First-principles data

Q: What does HSE06-D3(BJ)//r2SCAN+rVV10 give for the etch step *GaF + HF(g) → *GaF-F + H (on 1 O), where F is shared with Ga (HF splitting its H-F bond; once the site has reacted with 1 HF) on bare (010) surface of β-Ga2O3 (simulation cell of 1.37 nm²) (remark: not checked against measurements; a barrierless path may exist; a higher saddle may lie on the way; a lower path may exist; a surface atom is also pulled from its site; the molecule first splits at other atoms; the saddle covers only a later part of the step; the saddle covers only part of the step; the surface is metastable, as it has a lower form)?
A: The reverse barrier is 0.17 eV.

Task: estimate the r2SCAN+rVV10 result for the reaction O-H* + SiH2(NEt2)2 → O-SiH2(NEt2)* + HNEt2 (first ligand exchange) on hydroxylated anatase TiO2(001) surface with a terminal OH density of 4.7 nm⁻² (A = 1.28 nm² per surface cell) (remark: this method missed its lab check on barriers; a barrierless path may exist; a higher saddle may lie on the way; the saddle covers only a later part of the step; the saddle covers only part of the step).
Answer: reverse barrier (from the adsorbed products) 0.53 eV

Task: estimate the RPBE result for near-interface O vacancy in HfSiO4/Si(001) (2.7 Å into the amorphous HfSiO4 from interface 1, the upper (001) face of Si against HfSiO4, total charge 0, reaction: the O vacancy + H2 → 2 H on its cations) (remark: one path at one site in one model; the end differs between HSE06 and r2SCAN; not checked against measurements).
Answer: reverse barrier 1.00 eV and reaction energy (final less initial state) -0.26 eV

Q: What does r2SCAN+rVV10 give for a normally bonded Si-Si pair near the interface between SiO2 and the (001) face of Si0.5Ge0.5 constrained to the Si in-plane lattice parameter (1.6 Å into the Si0.5Ge0.5 from interface 1, total charge 0, reaction: Si-Si + NH3 → Si-NH2 + H-Si) (remark: one path at one site in one model; an end point may not be fully relaxed; not checked against measurements)?
A: The reverse barrier is 1.70 eV.

Task: estimate the rev-vdW-DF2//r2SCAN+rVV10 result for the etch step H2O2(g) → H2O (near the surface, with no covalent bond to it) + O (on the site's neighbour Si and a further Si), with the surface's Si-Si parted (the first reaction of H2O2 near the Si-Si back bond of (*Si)2(*SiH)SiH; biaxially strained by -2%) on Si(100)(2×1) with two H atoms per dimer (one on each Si) (simulation cell of 1.14 nm²) (remark: r2SCAN+rVV10 missed its lab check on barriers; a structure isn't fully relaxed; another bond may react more easily).
Answer: reverse barrier 2.80 eV

Q: What does RPBE give for an interfacial Si dangling bond (O₂Si back-bonds) at the Si(110)/SiO2 interface (1.4 Å into the amorphous SiO2 from interface 1, total charge 0, reaction: Si-H + NH3 → Si-NH2 + H2) (remark: one path at one site in one model; an end point may not be fully relaxed; more than one step, with one saddle converged; not checked against measurements)?
A: The reverse barrier is 2.07 eV.

Task: estimate the RPBE//r2SCAN+rVV10 result for the ligand transfer F* + B(CH3)3 → CH3* + BF(CH3)2, which hands CH3 to a top La atom (originally bonded to 9 F) on LaF3 (0001) (surface area of 1.33 nm² per cell) (remark: r2SCAN+rVV10 missed its lab check on barriers; a higher saddle may lie on the way; a lower path may exist; the barrier may be largely the molecule's release from another site; the saddle covers only a later part of the step; the saddle covers only part of the step).
Answer: reverse barrier (from the adsorbed products) 0.52 eV

Task: estimate the r2SCAN+rVV10 result for the reaction O-Sn(tBu)(NMe2)2* + H2O → O-Sn(tBu)(NMe2)(OH)* + HNMe2 (co-reactant's ligand exchange; following O-H* + Sn(tBu)(NMe2)3 → O-Sn(tBu)(NMe2)2* + HNMe2; the grafted Sn is bonded to one O of the surface) on hydroxylated rutile SnO2(110), with 4.7 terminal OH and 4.7 bridging OH per nm² (1.29 nm² cell) (remark: this method missed its lab check on barriers; a lower path may exist; other bonds change too; sensitive to the slab's thickness).
Answer: reverse barrier (from the adsorbed products) 0.63 eV and overall barrier (largest rise from any state to a later one, desorption included) 0.59 eV

Q: What does r2SCAN+rVV10 give for the etch step (*Ge)2(*GeH)SiF + HF(g) + H2O(g) → (*Ge)(*GeH)SiF2 + *GeH + H2O(g) (HF breaking the Si-Ge back bond, with H2O as the proton's relay) on H-terminated Si0.5Ge0.5(100)-(2×1) with one H per dimer atom (Si center, neighbors before reaction F (1.61 Å), Ge (2.38 Å), Ge (2.39 Å) and Ge (2.45 Å), scission of the 2.39 Å bond, 1.22 nm² cell) (remark: this method missed its lab check on barriers; a higher saddle may lie on the way; one random arrangement of the alloy; the saddle covers only a later part of the step; the saddle covers only part of the step)?
A: The reverse barrier (from the adsorbed products) is 1.24 eV.

Task: estimate the RPBE//r2SCAN+rVV10 result for the etch step (*O)2SiF2 + HF(g) + H2O(g) → (*O)SiF3 + *OH + H2O(g) (HF breaking the Si-O back bond, with H2O as the proton's relay; once the site has reacted with 1 HF) on SiO2 (amorphous, free surface OH: 1.4 nm⁻²) (attack on the 1.60 Å bond of the Si with pre-reaction bonds to F (1.58, 1.58 Å) and O (1.59, 1.60 Å), in a cell of 1.45 nm²) (remark: r2SCAN+rVV10 missed its lab check on barriers; a higher saddle may lie on the way; one patch of a glass that a learned potential made; one site of one small amorphous model; the saddle covers only a later part of the step; the saddle covers only part of the step; the saddle may be that of another motion; the surface is metastable, as it has a lower form).
Answer: reverse barrier (from the adsorbed products) 0.82 eV

Task: estimate the RPBE//r2SCAN+rVV10 result for the reaction OH* + H* → H2O(g) (recombinative desorption) at an adatom and the nearest rest atom (N-H and Al-OH) on otherwise H-covered AlN(0001)-2×2 with N adatoms (1.00 nm² cell) (remark: r2SCAN+rVV10 missed its lab check on barriers; other bonds change too; the saddle may be that of another motion).
Answer: reverse barrier (from the adsorbed products) 1.11 eV and overall barrier (largest rise from any state to a later one, desorption included) 3.64 eV

Task: estimate the HISS result for a near-interface Ge DB (three O back bonds) in nitrided GeO2 on Ge(001) (5.1 Å into the amorphous GeO2 from interface 1, total charge 0, reaction: Ge• + HF → Ge-F + H) (remark: one path at one site in one model; the released atom ends up bonded, not free; an end point may not be fully relaxed; more than one step, with one saddle converged; the path dips below its end; not checked against measurements).
Answer: reverse barrier 1.91 eV